With LDA, we obtain for orthorhombic Sc₄Bi₃Te in Cmmm an enthalpy of formation of -0.96 eV atom⁻¹.

Calculations on Mg3GeN3 in R-3 with PBEsol yield an enthalpy of formation of -0.60 eV atom⁻¹.

Calculations on orthorhombic HfNbNi in Ima2 with LDA (remark: doubtful: it includes the strain energy of another functional's geometry) yield an enthalpy of formation of -0.27 eV atom⁻¹.

Calculations on orthorhombic ZnPb₂Sn₂Te₅ in Imm2 with PBEsol yield an enthalpy of formation of -0.27 eV atom⁻¹.

With SOGGA, we obtain for rhombohedral CsSrP in R3̄m an enthalpy of formation of -0.40 eV atom⁻¹.

Calculations on orthorhombic Ba₂SnO₄ in Fddd with HSE06 yield an enthalpy of formation of -2.31 eV atom⁻¹.

Calculations on tetragonal AgAuAl₂Se₄ in I4̄ with PET-OMat-S (machine-learned potential) yield an enthalpy of formation of -0.55 eV atom⁻¹.

With r2SCAN+SOC, we obtain for CaCuIn5 in P4/mmm an enthalpy of formation of -0.26 eV atom⁻¹.